First-principles data

formula, symmetry, measured, theory, result
ilmenite-type zinc metastannate, "R-3, no. 148", -, DFT (r2SCAN), "lattice thermal conductivity κa at room temperature from r2SCAN BTE calculations 7.61 W/(m K); component of the lattice thermal conductivity tensor along b at room temperature (DFT-r2SCAN, BTE) 7.61 W/(m K); lattice thermal conductivity along the c axis at room temperature (BTE, r2SCAN) 5.94 W/(m K); cutoff MFP giving half of the total lattice thermal conductivity at room temperature by the BTE with the r2SCAN meta-GGA 47.2 nm; average lattice thermal conductivity κL at room temperature without isotope scattering (Boltzmann transport equation, r2SCAN) 7.14 W/(m K); r2SCAN four-phonon scattering fraction for heat-carrying modes at room temperature 12 %"
ordered Cd0.5Zn0.5SnAs2, "I-4, no. 82", -, HSE06+D3, theoretical bandgap 0.66 eV
strontium aluminate, "C2, no. 5", SrAl2O4 (P21): formation enthalpy -554.98 kcal/mol (298 K), r2SCAN+rVV10, formation energy from the elements -3.36 eV atom⁻¹
Ca6GeO8, Fm-3m, -, DFT (r2SCAN), elastic shear modulus 76 GPa; Young's modulus 186 GPa